Computed values

ZrTi3S8 (R-3m, rhombohedral)
functional: vdW-DF2
formation energy: -1.54 eV per atom

Mg2PtZn (Fm-3m, cubic)
functional: GGA-PBEsol
formation energy: -0.49 eV per atom